CaY₆Mn₅O₁₈ in P2₁ was studied in r2SCAN+U, where its highest magnetic moment on any atom equals 3.34 μ_B, its volume magnetization μ0M equals 0.64 T and its min(E_non-FM) − EFM equals 4 meV per magnetic atom.

Within r2SCAN meta-GGA, KGd₂H₂S₂ in I4/mmm (remark: the magnetic order is undecided) is found to have a highest magnetic moment on any atom of 7.00 μ_B, a volume magnetization μ0M of 0.00 T, an abs((N_↑ − N_↓)/(N_↑ + N_↓)) at EF of 0.00 % and a min(E_non-FM) − EFM of -1 meV per magnetic atom.

MnSn₃O₈ in P2₁/c was studied in r2SCAN+rVV10, where its highest magnetic moment on any atom equals 2.49 μ_B, its volume magnetization μ0M equals 0.00 T and its min(E_non-FM) − EFM equals -16 meV per magnetic atom.

TaMo2O6 in P42/mnm was studied in r2SCAN meta-GGA, where its highest magnetic moment on any atom equals 1.00 μ_B, its volume magnetization μ0M equals 0.00 T, its abs((N_↑ − N_↓)/(N_↑ + N_↓)) at EF equals 0.00 % and its min(E_non-FM) − EFM equals -86 meV per magnetic atom.

KYMnO₄ in Pbcm was studied in r2SCAN meta-GGA (remark: the magnetic order is undecided), where its highest magnetic moment on any atom equals 2.27 μ_B, its volume magnetization μ0M equals 0.39 T and its min(E_non-FM) − EFM equals 0.0 meV per magnetic atom.

Ni(VO)₂(PO₄)₂ in P2₁/c was studied in r2SCAN+U, where its highest magnetic moment on any atom equals 1.70 μ_B, its volume magnetization μ0M equals 0.00 T and its min(E_non-FM) − EFM equals -2 meV per magnetic atom.

Within r2SCAN+rVV10, KBa₅Sc₄Sn₄ in P4/mmm is found to have a highest magnetic moment on any atom of 0.39 μ_B, a volume magnetization μ0M of 0.06 T, an abs((N_↑ − N_↓)/(N_↑ + N_↓)) at EF of 62 % and a min(E_non-FM) − EFM of 9 meV per magnetic atom.

Within SCAN, TiIrO₄ in Cmmm is found to have a highest magnetic moment on any atom of 0.26 μ_B, a volume magnetization μ0M of 0.00 T, an abs((N_↑ − N_↓)/(N_↑ + N_↓)) at EF of 0.00 % and a min(E_non-FM) − EFM of -11 meV per magnetic atom.